At the r2SCAN+rVV10 level, Rb3As9P2 (No. 60) shows a dn_avg/dP of 153.26 10⁻³ per GPa, a maximum stress-optic coefficient of 213.54 per TPa, a highest AO figure of merit for longitudinal acoustic waves of 643.60 10⁻¹⁵ s³/kg and a highest value of the Brillouin figure n⁷p²/(ρv) of 6320.9 10⁻⁹ m² s/kg.

According to r2SCAN+rVV10, TlLaS2 (R-3m) has a dn_avg/dP of 23.08 10⁻³ per GPa, a maximum stress-optic coefficient of 35.43 per TPa, a highest AO figure of merit for longitudinal acoustic waves of 57.30 10⁻¹⁵ s³/kg and a highest value of the Brillouin figure n⁷p²/(ρv) of 1690.2 10⁻⁹ m² s/kg.

According to r2SCAN+rVV10, W2BiTlO8 (No. 15) has a dn_avg/dP of 8.77 10⁻³ per GPa, a maximum stress-optic coefficient of 10.97 per TPa, a highest AO figure of merit for longitudinal acoustic waves of 15.71 10⁻¹⁵ s³/kg and a highest value of the Brillouin figure n⁷p²/(ρv) of 536 10⁻⁹ m² s/kg.

At the r2SCAN level, MoMg3O6 (No. 148) shows a dn_avg/dP of 0.96 10⁻³ per GPa, a maximum stress-optic coefficient of 4.22 per TPa, a highest AO figure of merit for longitudinal acoustic waves of 0.45 10⁻¹⁵ s³/kg and a highest value of the Brillouin figure n⁷p²/(ρv) of 51.8 10⁻⁹ m² s/kg.

At the r2SCAN level, YAsO3 (No. 14) shows a dn_avg/dP of 5.12 10⁻³ per GPa, a maximum stress-optic coefficient of 7.38 per TPa, a highest AO figure of merit for longitudinal acoustic waves of 3.51 10⁻¹⁵ s³/kg and a highest value of the Brillouin figure n⁷p²/(ρv) of 263.4 10⁻⁹ m² s/kg.

At the r2SCAN+rVV10 level, NaGeTaO5 (No. 15) shows a dn_avg/dP of 2.88 10⁻³ per GPa, a maximum stress-optic coefficient of 11.11 per TPa, a highest AO figure of merit for longitudinal acoustic waves of 2.84 10⁻¹⁵ s³/kg and a highest value of the Brillouin figure n⁷p²/(ρv) of 101 10⁻⁹ m² s/kg.

According to r2SCAN+rVV10, ordered Hf0.5Zr0.5Cl4 (No. 9) has a dn_avg/dP of 55.68 10⁻³ per GPa, a maximum stress-optic coefficient of 11.94 per TPa, a highest AO figure of merit for longitudinal acoustic waves of 78.43 10⁻¹⁵ s³/kg and a highest value of the Brillouin figure n⁷p²/(ρv) of 671 10⁻⁹ m² s/kg.

At the r2SCAN+rVV10 level, VTl5O5 (No. 1) shows a dn_avg/dP of 91.24 10⁻³ per GPa and a highest value of the Brillouin figure n⁷p²/(ρv) of 3234 10⁻⁹ m² s/kg.

According to r2SCAN+rVV10, double perovskite NbErSr2O6 has a dn_avg/dP of 0.68 10⁻³ per GPa, a maximum stress-optic coefficient of 4.70 per TPa, a highest AO figure of merit for longitudinal acoustic waves of 0.34 10⁻¹⁵ s³/kg and a highest value of the Brillouin figure n⁷p²/(ρv) of 27.6 10⁻⁹ m² s/kg.

According to r2SCAN+rVV10, BiNaCl4 (No. 13) has a dn_avg/dP of 26.39 10⁻³ per GPa, a maximum stress-optic coefficient of 32.4 per TPa, a highest AO figure of merit for longitudinal acoustic waves of 29.15 10⁻¹⁵ s³/kg and a highest value of the Brillouin figure n⁷p²/(ρv) of 515 10⁻⁹ m² s/kg.

According to r2SCAN+rVV10, Rb2SeHI (No. 160) has a dn_avg/dP of 42.09 10⁻³ per GPa, a maximum stress-optic coefficient of 22.83 per TPa, a highest AO figure of merit for longitudinal acoustic waves of 49.20 10⁻¹⁵ s³/kg and a highest value of the Brillouin figure n⁷p²/(ρv) of 288.5 10⁻⁹ m² s/kg.

According to r2SCAN+rVV10, SrLiP (No. 194) has a dn_avg/dP of 3.64 10⁻³ per GPa, a maximum stress-optic coefficient of 7.82 per TPa, a highest AO figure of merit for longitudinal acoustic waves of 2.22 10⁻¹⁵ s³/kg and a highest value of the Brillouin figure n⁷p²/(ρv) of 141 10⁻⁹ m² s/kg.

According to r2SCAN+rVV10, TlRb2P7 (No. 9) has a dn_avg/dP of 132.79 10⁻³ per GPa, a maximum stress-optic coefficient of 153 per TPa, a highest AO figure of merit for longitudinal acoustic waves of 508.67 10⁻¹⁵ s³/kg and a highest value of the Brillouin figure n⁷p²/(ρv) of 4307.7 10⁻⁹ m² s/kg.

At the r2SCAN+rVV10 level, Cs3Rb5(SeH)4I4 (R3m) shows a dn_avg/dP of 62.98 10⁻³ per GPa, a highest AO figure of merit for longitudinal acoustic waves of 87.90 10⁻¹⁵ s³/kg and a highest value of the Brillouin figure n⁷p²/(ρv) of 385.5 10⁻⁹ m² s/kg.

According to r2SCAN+rVV10, SmOBr (P4/nmm) has a dn_avg/dP of 52.61 10⁻³ per GPa, a maximum stress-optic coefficient of 46.6 per TPa, a highest AO figure of merit for longitudinal acoustic waves of 227.80 10⁻¹⁵ s³/kg and a highest value of the Brillouin figure n⁷p²/(ρv) of 419 10⁻⁹ m² s/kg.

At the r2SCAN+rVV10 level, PbTl4TeBr8 (No. 82) shows a dn_avg/dP of 60.28 10⁻³ per GPa, a maximum stress-optic coefficient of 53.46 per TPa, a highest AO figure of merit for longitudinal acoustic waves of 223.23 10⁻¹⁵ s³/kg and a highest value of the Brillouin figure n⁷p²/(ρv) of 1633 10⁻⁹ m² s/kg.